α-quartz SiO2 (P3221), interstitial Fe, charge +2, spin 2, about C1 symmetry, nucleus: O with 2 Si at 1.64 to 1.68 Å and 1 Fe at 2.31 Å, 2.31 Å from the atom with the most spin by r2SCAN on HSE06 geometries (remark: in a test radical the isotropic part was over 25% off the all-electron value) => isotropic ¹⁷O hyperfine constant A$_{iso}$ -9.78 MHz, electron–nuclear dipolar coupling constant T for ¹⁷O (A∥ = A$_{iso}$ + 2T) -1.81 MHz
CH$_{3}$C(C)C on Ru(10$\bar{1}$5) by rev-vdW-DF2 (remark: this method missed its lab check) => formation energy (reference species: CH$_{4}$(g), H$_{2}$(g)) 3.38 eV
oxygen vacancy (V_O) close to the interface between amorphous HfO$_{2}$ and amorphous InGaZn$_{4}$O$_{7}$, 1.8 Å into the amorphous InGaZn4O7 from interface 1, total charge 0, reaction: the O vacancy + H2 → 2 H on its cations by RPBE (remark: one path at one site in one model; more than one step, with one saddle converged; not checked against measurements) => ΔE$_{TS}$ vs. neutral site + H$_{2}$(g) 2.13 eV
N-substituted CaTiO$_{3}$ perovskite (2 N replacing O, 1 O vacancy, 8-f.u. cell), most stable configuration found, fully relaxed, P1 symmetry, pseudocubic a ≤ b ≤ c, clamped single-domain values at 0 K by DFT (LDA) (remark: the same calculation in r2SCAN+rVV10 missed its lab check; the cell is polar, so this may be a frozen ferroelectric's response; r2SCAN+rVV10 overestimates undoped CaTiO3's permittivity) => lowest principal static k-value 80.7, intermediate principal static dielectric constant 91.7, largest eigenvalue of the static dielectric tensor 162
a free-standing (101) film of 8 cation layers cut from polar orthorhombic (Pca21) HfO2, polar axis c, 1×2 cell, with 3 × (F⁻ added on the positive face and O replaced by F on the negative face) per 73 Å² cell by r2SCAN+rVV10 (remark: not checked against measurements) => bond length averaged over cation layer 7 counting inward from the face toward which the polarization points 2.118 Å, bond length averaged over cation layer 8 counting inward from the face toward which the polarization points 2.031 Å
Lu3Ir3Ga8 (Immm), r2SCAN structure, axes a < b < c by r2SCAN + Boltzmann transport with a constant mean free path (remark: this method missed its lab check; the mean Hall coefficient's sign depends on the scattering that is assumed; the bands' parts of the mean Hall coefficient nearly cancel, so unequal scattering could change even its sign; so anisotropic that a polycrystal's value can lie far from the mean) => initial slope dρ_H/dB of the ordinary Hall resistivity for B ∥ a at 295 K (negative if electron-like) -3.07 ×10⁻¹⁰ m³/C, low-field Hall coefficient R$_{0}$ for H ∥ b at T = 295 K 4.12 ×10⁻¹⁰ m³/C, low-field ordinary Hall coeff. (295 K, B ∥ c, n-type negative) 1.35 ×10⁻¹⁰ m³/C, direction-averaged ordinary low-field Hall coefficient R$_{H}$ at 295 K (negative for electrons) 0.798 ×10⁻¹⁰ m³/C
bare W(110), reaction Hf(NEtMe)4 → C12H31HfN4* + H* (by C-H scission; Hf(NEtMe)4 = tetrakis(ethylmethylamido)hafnium) at a full inhibitor layer of butylphosphonic acid (bound by BuPO3H2 → PC4H10O3* + ½ H2; 5.4 per nm²), less one molecule per cell,, 1.48 nm² cell by r2SCAN+rVV10 (remark: not checked against measurements; the reference layer relaxed to a lower form) => energy of the adsorbed products relative to the separated reactants 1.43 eV
the reaction HCOOH* → HCO* + OH* on Ir(211) by harmonic transition-state theory on rev-vdW-DF2 (remark: this method missed its lab check on barriers) => log10(k$_{f}$/s⁻¹) at 200 °C 7.0, log10(k$_{f}$/s⁻¹) at 300 °C 7.8, log10(k$_{f}$/s⁻¹) at 400 °C 8.4, log10 of the reverse rate constant in s⁻¹ at 300 °C, per site at unit coverages 0.1, log10 of the reactive sticking coefficient at 300 °C -0.1